| Compound | Space group | System | Theory | Remark | Result |
|---|---|---|---|---|---|
| ferroelectric o-phase (Pca21) Hf0.5Zr0.5O2 (001) layer between two grounded Ti-terminated TiN (111) contacts | - | 8 cation planes thick, ordered alloy, rock-salt TiN strained to fit the film, abrupt single-domain model, polarization counted from cubic fluorite, with 1/2 O removed and 1/2 F added for each outermost cation at its top interface, at the bottom electrode | PBEsol on r2SCAN+rVV10 geometries | the same calculation in r2SCAN+rVV10 missed its lab check; includes any change in the interface's bonding | ferroelectric modulation of the electron barrier height (polarisation away from minus towards the electrode) 0.42 eV |
| amorphous In-Zn oxide (In:Zn = 2:1) | - | O atom (bonded to 4 In; to 3 In and 1 Zn without the defect; 3.12 Å from the defect) at interstitial H (charge -1; as H on metal; nearest metals Zn at 1.7 Å, In at 1.9 Å, In at 2.7 Å, In at 3.1 Å and In at 3.2 Å) | LAK on r2SCAN geometries | such values missed their lab check; a learned potential made the glass; usually not the lowest form at this charge | ¹⁷O quadrupole coupling constant (C_Q) -2.53 MHz |
| isolated-molecule (gas-phase) reaction Zr(N(CH3)2)4 + HCl → Zr(N(CH3)2)3Cl + HN(CH3)2 | - | - | ωB97X-D3(BJ) | - | entropy of reaction at 298 K and 1 bar 16.3 J/(mol K); zero-point energy correction to the reaction enthalpy 18.1 kJ/mol |
| clean (010) surface of β-Ga2O3 | - | surface O atom (bonded to 3 Ga; level with the adsorbate-free surface's top heavy atom) beside reacted HCl (split into Cl (on Ga) and H (on O)), coverage 0.73 per nm² | PBEsol ΔSCF on r2SCAN+rVV10 geometries | its lab check passed, but had no case like this; the surface is metastable, as it has a lower form; other products may be lower | BE(O 1s) relative to E_vac of the surface prior to adsorption (single-line experimental calibration) 536.63 eV; O 1s CLS relative to the substrate component 0.21 eV |
| CF2O(a) → CF2(a) + O(a) on the Rh(100) facet | - | - | optB88-vdW//rev-vdW-DF2 | not checked against measurements | reaction energy with each species adsorbed separately -0.09 eV |
| clean Ru(0001) | - | band of the symmetric Ru-F stretch of F bonded to three Ru (3 modes per cell) at the reacting site after the step WF4* → WF3* + F* (earlier: WF6 dissociates at its bond to F, then the fragment gives F to the face), 1.0 nm² cell | r2SCAN+rVV10 | not checked against measurements; the product may have lower forms | IR intensity per cell with the field normal to the surface 16 km/mol |
| clean Ge(001)-(2×1) surface | - | reaction H2O(g) → OH* + H* (dissociative adsorption; OH goes to the Sn atom and H to the Ge atom) at neighbouring atoms of two dimers in one row (bare Ge and bare Sn), 2.56 nm² cell | HSE06-D3(BJ)//r2SCAN+rVV10 | not checked against measurements | E_ads of the unreacted molecule (negative = bound) -0.60 eV; energy of reaction, from isolated reactants to product -0.55 eV |
| SiHMe3 adsorbed on fluorinated anatase TiO2(101), with 5.2 terminal F and 5.2 bridging F per nm² | - | coverage 0.86 per nm², intact | rev-vdW-DF2//r2SCAN+rVV10 | not checked against measurements; at best metastable, as a reacted form is lower in r2SCAN+rVV10 | adsorption energy (negative if bound) -0.29 eV |
| cubic zinc sulfide | - | H_i-Cl_S associate, charge 0, C2v symmetry, local vibrational mode: the 2nd highest of 4, a bend or wag of H across its bonds to Zn and Zn | r2SCAN | - | harmonic frequency shift on replacing the defect's hydrogen with deuterium -248.2 cm^-1; ratio of harmonic wavenumbers before and after replacing the H atom in the defect with deuterium 1.392; Δω (³⁵Cl → ³⁷Cl), harmonic, at the defect's Cl atom -0.5 cm^-1 |
| B3-type ZnS with Cd at 25% cation-site occupancy | - | stress-free, one quasi-random Zn36Cd12S48 cell | LDA | not checked against measurements | energy above the wurtzite phase -3.9 meV per formula unit |
| V_O + H near the interface of m-HfO2(001) on amorphous SiO2 | - | 0.6 Å into the amorphous SiO2 from interface 1 | TASK | one site in one model; a metastable level in HSE06; the same calculation in HSE06 missed its lab check | Fermi level above the monoclinic HfO2 VBM at which charge states +1 and 0 have equal formation energy 4.78 eV |
| amorphous Ga-Zn oxide (Ga:Zn = 5:1) | - | Ga atom (bonded to 5 O; 3.31 Å from the defect) at an O vacancy with one H 3.9 Å away (charge -1; as H on metal; the missing O was bonded to 2 Ga and 2 Zn; the metals nearest to the vacant site are Ga at 1.4 Å, Ga at 1.7 Å, Ga at 2.1 Å, Ga at 3.0 Å and Ga at 3.6 Å) | r2SCAN | not checked against measurements; a learned potential made the glass; metals trap two of the electrons; without the cell's charged background, about 0.2 eV higher per unit of positive charge; with the core hole its sign may differ | Ga 1s BE shift (initial state only) vs. mean Ga BE of the defect-free film -0.34 eV; initial-state Ga 1s core-level binding energy shift relative to the same atom in the defect-free structure 0.06 eV |
| the aqueous cleavage of the Si-Ge bond of Si(GeH3)(SiH3)(OH)-GeH3 (a cluster model of SiGe) by HF | - | 3 further explicit waters, etchant at 1 mol/L, associative path | r2SCAN-D4/SMD//B3LYP-D4 | this method missed its lab check; the change with temperature is unreliable; ωB97M-V's barriers for Ge and SiGe are far above those from measured etch rates | decadic logarithm of the Eyring–Polanyi rate per bond in s⁻¹ at 80 °C with etchant at 1 mol dm⁻³ 0.6 |
| F-43m GaP containing 7.7×10²⁰ cm⁻³ of Ge_P defects (3.12% of P sites) | - | periodic array of neutral dopants, at the undoped r2SCAN lattice, no spin-orbit coupling | r2SCAN | not checked against measurements | energy of the lowest VBM-derived level in the doped crystal relative to the undoped VBM -0.590 eV; spectral weight of the lowest VBM-derived level 13 %; doping-induced shift of the second-lowest VBM-derived level 0.195 eV; weight of the second-lowest split VBM level in the spectral function 86 % |
| InAl3P4 | P-43m | Sb on In's site, an ordered alloy | HSE06 | - | maximum stable charge state 2 e |
| hydroxylated monoclinic HfO2(001), with 7.6 bridging OH per nm² | - | surface O atom (bonded to 2 Hf, and to Zr of the adsorbate; 0.5 Å below the adsorbate-free surface's top heavy atom; one of 2 alike) beside the adsorbed product of the step O-H* + ZrCp(NMe2)3 → O-Zr(C5H5)(NMe2)2* + HNMe2, coverage 0.95 per nm² | r2SCAN on r2SCAN+rVV10 geometries | the product may have lower forms | initial-state Bader charge of O (no core hole) -1.31 e; Bader charge on O in the core-hole state, including the charge of the hole -0.80 e; spread of the O 1s initial-state shifts across like atoms (highest minus lowest) 0.07 eV |
| reaction TaCp(CO)2* → TaCp(CO)* + CO* on N-terminated ε-TaN(10-11) | - | - | rev-vdW-DF2 | - | r(Ta···C) of the scissile bond in the transition structure 2.68 Å; ν‡ (magnitude of the imaginary frequency, fixed slab) 64 cm^-1; net Bader charge of the adsorbate at the transition state -1.05 e; zero-point energy correction to the forward activation energy -0.01 eV |
| an extra Co atom in amorphous sp²-bonded BN | - | charge +2, mean over cells' lowest sites | r2SCAN | this method missed its lab check; the glass is a bond-switching model | nearest-neighbour distance from Co 1.92 Å |
| a-Ga-Zn-O (cation ratio Ga:Zn = 1:1) | - | Zn atom (bonded to 4 O; 2.93 Å from the defect) at interstitial H (charge +1; as a hydroxyl; nearest metals Ga at 2.4 Å, Zn at 2.4 Å, Ga at 2.7 Å, Ga at 2.7 Å and Zn at 2.9 Å) | LAK on r2SCAN geometries | such values missed their lab check; a learned potential made the glass; includes a lasting rearrangement of the glass | ⁶⁷Zn quadrupole coupling constant (C_Q) 21.4 MHz |
| a-In-Ga-O (cation ratio In:Ga = 1:2) | - | In atom (neighbours O at 2.02, 2.06, 2.10, 2.16 and 2.28 Å; nearest metal Ga at 3.11 Å; 2.38 Å from the defect) at an O vacancy (charge +2; the missing O was bonded to 1 In and 2 Ga; nearest metals In at 2.4 Å, Ga at 2.5 Å, Ga at 2.6 Å, Ga at 2.8 Å and Ga at 3.2 Å) | r2SCAN | such values missed their lab check, which had only other elements; a learned potential made the glass; includes a lasting rearrangement of the glass | ¹¹⁵In quadrupolar coupling constant C_Q -296 MHz; electric-field-gradient (EFG) asymmetry η 0.53 |
| fluorinated wurtzite ZnO(10-10), with 11.9 F per nm² | - | surface Zn atom (bonded to O and 2 F, and to Cl of the adsorbate; 1.3 Å below the adsorbate-free surface's top heavy atom) beside reacted SiCl4 (split into Cl3Si (on O) and Cl (on Zn)), coverage 0.75 per nm² | HSE06 ΔSCF on r2SCAN+rVV10 geometries | its lab check passed, but had no case like this; the surface is metastable, as it has a lower form; other products may be lower | Zn 2p3/2 CLS relative to the substrate component 0.78 eV |
| clean Co(0001) | - | C atom (bonded to H, C and N; one of 2 alike) of intact adsorbed 1,3-dimethylimidazol-2-ylidene, coverage 1.19 per nm² | r2SCAN on r2SCAN+rVV10 geometries | - | initial-state Bader charge of C (no core hole) 0.38 e |
| silicon (Si) | - | Cr_i-Zn_Si associate, charge -1, spin 5/2, about C3v symmetry, nucleus: Si with 3 Si at 2.34 to 2.38 Å, 1 Zn at 2.45 Å and 1 Cr at 2.68 Å, 2.68 Å from the atom with the most spin, mean of 3 alike | HSE06 | - | site spin magnetisation (Voronoi-cell integration) 0.051 electrons; s-projected spin magnetization within the atom's PAW sphere -0.002 electrons; PAW-sphere p spin population of the atom 0.005 electrons; d-orbital spin population in the atom's PAW sphere 0.004 electrons |
| c-indium oxide | - | F_i-Zn_In associate, charge -1, spin 1/2, on the In site with 6 O at a mean 2.18 Å, about C1 symmetry, nucleus: O with 3 In at 2.11 to 2.17 Å and 1 Zn at 2.28 Å, 2.63 Å from the atom with the most spin | r2SCAN on HSE06 geometries | in a test radical the isotropic part was over 25% off the all-electron value | isotropic ¹⁷O HFCC -25.2 MHz; anisotropic ¹⁷O hyperfine coupling constant b (A∥ = a + 2b) -17.4 MHz |